Mo₂ReS₅Se (space group Cm, monoclinic), free-standing 2D crystal, 1 monolayer; DFT (LDA) (remark: doubtful); E_vac − EF: 4.11 eV
ordered CsCl₀.₂Br₀.₈ (space group I4/m, tetragonal), (100)-oriented surface, 22.6 Å thick film; DFT-PBE (remark: doubtful: it includes the strain energy of another functional's geometry); specific surface energy: 0.14 J m-2
cadmium oxide (space group Fm3̄m, cubic); DFT-r2SCAN; density of states within about 0.4 eV of the Fermi energy: 0.024 states/eV per atom
rock-salt ScN (space group Fm-3m); DFT-HSE06; calculated band gap Eg: 0.90 eV [experiment: band gap = 0.9 eV]
TiNbGe2Si2 (space group C2), (100) surface, 8.6 Å film; DFT-PBE; specific surface energy: 1.62 J m-2
Mo4SSe3Te4 (space group P3m1), neutral Mo-on-Se antisite (site 3 of 3), 48-atom cell, from the pure elements; vdW-DF-cx (remark: doubtful: it includes the strain energy of another functional's geometry); E_f: 5.16 eV
Ge5SiN8 (space group Pm), neutral N vacancy (site 6 of 8), 28-atom cell; r2SCANh (remark: doubtful); calculated max. energy gap near EF: 1.345 eV; total magnetic moment per cell: 0.000 μB; largest on-site spin moment: 0.000 μB
MgS (space group P63mc), (10-10) surface, 10.5 Å film; DFT-PBE; EA: 3.97 eV